Calculated properties

clean Mo(110), MoCl5 adsorbed on a full inhibitor layer of iodoethane (bound by EtI → C2H5* + I*; 2.6 per nm²), 1.54 nm² of surface per supercell; rev-vdW-DF2//r²SCAN+rVV10 (remark: not checked against measurements; the inhibitors move aside, over an unknown barrier); E_ads of the molecule (negative = bound): -3.84 eV
clean Ru(0001), bis(hexafluoroacetylacetonato)copper adsorbed on a full inhibitor layer of (dimethylamino)trimethylsilane (bound by SiMe3(NMe2) → SiC5H14N* + ½ H2; 1.9 per nm²), 1.57 nm² of surface per supercell; r²SCAN+rVV10 (remark: not checked against measurements; the adsorbed precursor is ionized, so this holds only at about one per cell); E_ads of the molecule (negative = bound): -1.21 eV
clean W(110), reaction SiMe2(tBu)(NMe2) → C8H20NSi* + H* (by C-H scission; SiMe2(tBu)(NMe2) = (tert-butyl)(dimethylamino)dimethylsilane), supercell area 1.13 nm², p_gas = 10 Pa; transition-state theory on rev-vdW-DF2//r²SCAN+rVV10 (remark: this method missed its lab check on sticking probabilities; assumes that the H is carried off); log₁₀ of the net reaction rate per surface site (s⁻¹) at 150 °C, side reactions ignored: 4.1; log₁₀ of the net reaction rate per surface site (s⁻¹) at 250 °C, side reactions ignored: 3.0; log₁₀ of the net reaction rate per surface site (s⁻¹) at 350 °C, side reactions ignored: 2.0; log₁₀ of the net reaction rate per surface site (s⁻¹) at 450 °C, side reactions ignored: 1.3
bare NiAl(110) surface, reaction Hf(OtBu)4 → C16H35HfO4* + H* (by C-H scission; Hf(OtBu)4 = tetrakis(tert-butoxo)hafnium), supercell area 0.92 nm², p_gas = 10 Pa; transition-state theory on rev-vdW-DF2//r²SCAN+rVV10 (remark: this method missed its lab check on sticking probabilities; crowded by its periodic images); Arrhenius activation energy of the surface reaction starting from the adsorbed state at 250 °C: 0.82 eV; base-10 logarithm of the unimolecular rate constant from the adsorbed state in s⁻¹ at 250 °C: 4.9; log10(k_−1/s⁻¹) for the reverse step at 250 °C: 10.9; log10 of the reactive uptake coefficient at 250 °C: -5.2
amorphous HfO₂ film surface with an areal OH density of 6.7/nm², reaction [C6H6N]* + Hf(OiPr)4 → OiPr* + [C6H6N]Hf(OiPr)3 (Hf(OiPr)4 = tetraisopropoxohafnium) at a full inhibitor layer of aniline (bound by aniline + OH* → C6H6N* + H2O; 4.2 per nm²), less one molecule per cell,, 1.19 nm² of surface per supercell; rev-vdW-DF2//r²SCAN+rVV10 (remark: not checked against measurements; from a constrained structure, not a true saddle; one patch of a glass that a learned potential made); ΔE‡ relative to the separated reactants: -0.15 eV
TiN(111) surface with 1 ML of NH at the lattice positions of the next N layer, reaction N-H* + HfCp(NMe2)3 → N-Hf(C5H5)(NMe2)2* + HNMe2 (HfCp(NMe2)3 = (cyclopentadienyl)tris(dimethylamido)hafnium), supercell area 0.93 nm², p_gas = 10 Pa; transition-state theory on optB88-vdW//r²SCAN+rVV10 (remark: r2SCAN+rVV10 missed its lab check on sticking probabilities; a higher saddle may lie on the way; crowded by its periodic images; the saddle covers only part of the step); Arrhenius activation energy of the surface reaction starting from the adsorbed state at 250 °C: 1.77 eV; base-10 logarithm of the unimolecular rate constant from the adsorbed state in s⁻¹ at 250 °C: -7.1; log10(k_−1/s⁻¹) for the reverse step at 250 °C: 9.2; log10 of the reactive uptake coefficient at 250 °C: -16.7
amorphous WO3 with 4.1 OH per nm² (a model of tungsten's native oxide), carrying the product of O-H* + MoOCl4 → O-MoOCl3* + HCl, H2 adsorbed, 1.46 nm² cell, gas at 10 Pa; transition-state theory on rev-vdW-DF2//r²SCAN+rVV10 (remark: not checked against measurements; one patch of a glass that a learned potential made; the precursor's own reaction is doubtful; the reference surface relaxed to a lower form); lg θeq for molecular adsorption at 250 °C, with no reactions considered: -7.6
amorphous RuO₂ film on Ru(0001) bearing 3.8 OH/nm² (model of the native oxide on Ru), H2O adsorbed on a full inhibitor layer of acetic acid (bound by AcOH + OH* → C2H3O2* + H2O; 3.8 per nm²), 1.57 nm² of surface per supercell; optB88-vdW//r²SCAN+rVV10 (remark: r2SCAN+rVV10 missed its lab check on layers' densities and losses; its electronic state is in doubt; one patch of a glass that a learned potential made); E_ads of the molecule (negative = bound): -1.16 eV